First-principles data

Q: What does HSE06+SOC give for holes in Ti2Pt2InSb (I-42d)?
A: The 300 K Seebeck coefficient when doped to 1e+18 carriers per cubic centimeter is 635 μV K⁻¹, the 300 K Seebeck coefficient when doped to 1e+19 carriers per cubic centimeter is 437 μV K⁻¹, the 300 K Seebeck coefficient when doped to 1e+20 carriers per cubic centimeter is 245 μV K⁻¹ and the 300 K Seebeck coefficient when doped to 1e+21 carriers per cubic centimeter is 86 μV K⁻¹.

Task: estimate the r²SCAN+SOC result for electrons in BaC2O2N2 (R-3c).
Answer: 300 K Seebeck coefficient when doped to 1e+21 carriers per cubic centimeter -93 μV K⁻¹

Q: What does HSE06+SOC give for free carriers (electrons) in F7SnY (P2_1/c, No. 14)?
A: The 300 K Seebeck coefficient when doped to 1e+21 carriers per cubic centimeter is -17 μV K⁻¹.

Q: What does r²SCAN+SOC give for electrons in C6H10CdCl4N2 (P21/c)?
A: The 300 K Seebeck coefficient when doped to 1e+21 carriers per cubic centimeter is -7 μV K⁻¹.

Task: estimate the r²SCAN+SOC result for free carriers (electrons) in AgLa3S7Si (P6_3, No. 173).
Answer: 300 K Seebeck coefficient when doped to 1e+21 carriers per cubic centimeter -17 μV K⁻¹

Q: What does HSE06+SOC give for holes in AlPSe4 (P-42c)?
A: The 300 K Seebeck coefficient when doped to 1e+18 carriers per cubic centimeter is 480 μV K⁻¹, the 300 K Seebeck coefficient when doped to 1e+19 carriers per cubic centimeter is 285 μV K⁻¹, the 300 K Seebeck coefficient when doped to 1e+20 carriers per cubic centimeter is 120 μV K⁻¹ and the 300 K Seebeck coefficient when doped to 1e+21 carriers per cubic centimeter is 63 μV K⁻¹.

Task: estimate the HSE06+SOC result for holes in Ba3SrBi2O9 (P-3m1).
Answer: 300 K Seebeck coefficient when doped to 1e+18 carriers per cubic centimeter 748 μV K⁻¹, 300 K Seebeck coefficient when doped to 1e+19 carriers per cubic centimeter 550 μV K⁻¹, 300 K Seebeck coefficient when doped to 1e+20 carriers per cubic centimeter 354 μV K⁻¹ and 300 K Seebeck coefficient when doped to 1e+21 carriers per cubic centimeter 170 μV K⁻¹

Q: What does HSE06+SOC give for free carriers (electrons) in Ga2Ir (Cmcm, No. 63)?
A: The 300 K Seebeck coefficient when doped to 1e+20 carriers per cubic centimeter is 1 μV K⁻¹ and the 300 K Seebeck coefficient when doped to 1e+21 carriers per cubic centimeter is 4 μV K⁻¹.

Q: What does HSE give for valence-band holes in antiperovskite AlCSm3?
A: The 300 K Seebeck coefficient when doped to 1e+18 carriers per cubic centimeter is 4 μV K⁻¹, the 300 K Seebeck coefficient when doped to 1e+19 carriers per cubic centimeter is 7 μV K⁻¹, the 300 K Seebeck coefficient when doped to 1e+20 carriers per cubic centimeter is 35 μV K⁻¹ and the 300 K Seebeck coefficient when doped to 1e+21 carriers per cubic centimeter is 71 μV K⁻¹.

Q: What does HSE06+SOC give for valence-band holes in Bi3InSe6 (R3m, No. 160)?
A: The 300 K Seebeck coefficient when doped to 1e+21 carriers per cubic centimeter is 54 μV K⁻¹.

Task: estimate the r²SCAN+SOC result for valence-band holes in Bi2Ge3Se6 (R3m, No. 160) (remark: The undoped crystal's own electrons and holes change the coefficient by 10 μV/K or more up to 10²⁰ per cm³ at 300 K, up to 10²¹ at 600 K and up to 10²¹ at 900 K, and the second set's often at heavier doping and lower temperature too. Those values, of which some even have their sign reversed, hang on the overlap, and on giving electrons and holes the same relaxation time. r2SCAN can close a real gap. HSE06 gives these bands no gap).
Answer: 300 K Seebeck coefficient when doped to 1e+20 carriers per cubic centimeter -3 μV K⁻¹

Q: What does HSE06+SOC give for valence-band holes in Ag3SbSe4 (I-42m, No. 121)?
A: The 300 K Seebeck coefficient when doped to 1e+18 carriers per cubic centimeter is 502 μV K⁻¹, the 300 K Seebeck coefficient when doped to 1e+19 carriers per cubic centimeter is 307 μV K⁻¹, the 300 K Seebeck coefficient when doped to 1e+20 carriers per cubic centimeter is 139 μV K⁻¹ and the 300 K Seebeck coefficient when doped to 1e+21 carriers per cubic centimeter is 57 μV K⁻¹.

Task: estimate the HSE06+SOC result for free carriers (electrons) in Ge5SeTe4 (C2/m, No. 12).
Answer: 300 K Seebeck coefficient when doped to 1e+21 carriers per cubic centimeter -70 μV K⁻¹

Q: What does HSE06+SOC give for free carriers (electrons) in tetragonal Cl6K2Sn?
A: The 300 K Seebeck coefficient when doped to 1e+21 carriers per cubic centimeter is -20 μV K⁻¹.

Task: estimate the HSE result for electrons in Ru2Ge3 (Pbcn).
Answer: 300 K Seebeck coefficient when doped to 1e+18 carriers per cubic centimeter -647 μV K⁻¹, 300 K Seebeck coefficient when doped to 1e+19 carriers per cubic centimeter -449 μV K⁻¹, 300 K Seebeck coefficient when doped to 1e+20 carriers per cubic centimeter -255 μV K⁻¹ and 300 K Seebeck coefficient when doped to 1e+21 carriers per cubic centimeter -92 μV K⁻¹

Q: What does HSE06+SOC give for valence-band holes in CdS (P6_3mc, No. 186)?
A: The 300 K Seebeck coefficient when doped to 1e+18 carriers per cubic centimeter is 558 μV K⁻¹, the 300 K Seebeck coefficient when doped to 1e+19 carriers per cubic centimeter is 362 μV K⁻¹, the 300 K Seebeck coefficient when doped to 1e+20 carriers per cubic centimeter is 182 μV K⁻¹ and the 300 K Seebeck coefficient when doped to 1e+21 carriers per cubic centimeter is 63 μV K⁻¹.